Compound, Functional, Remark, ΔEv (CdS relative to InGaP₂) [eV], ΔEc (CdS relative to InGaP₂) [eV]
F-43m CdS(110) on P-4m2 InGaP₂(100) [zincblende (110)], HSE06, not checked against measurements, -1.04, -0.73